First-principles data

crystal	space group	system	functional	theoretical band gap [eV]
Cs₄H₃Br	Pmmm	-	DFT-PBEsol	2.39
Mg3STe2	P-3m1	-1% biaxial strain in the (10-10) plane	DFT-HSE06	1.08
AgIr₇	P4/mmm	-1.5% biaxial strain in the (110) plane	DFT-r2SCAN	0.00
CaZn5O6	C222	-	r2SCAN+D3(BJ)-ATM	1.66